DFT results

Crystal & Symmetry & System & Functional & Result \\
\hline
ZrTi$_{3}$N$_{4}$ & Pm$\bar{3}$m, no. 221 & - & r2SCAN & density of states within about 0.2 eV of the Fermi level 0.432 states/eV per atom \\
In$_{2}$AlAsSb$_{2}$ & F222, no. 22 & -1.5% equibiaxial strain in (001) & PBEsol & longest distance from Al to its first shell of neighbours 3.032 Å; strain normal to the (001) plane 1.201 % \\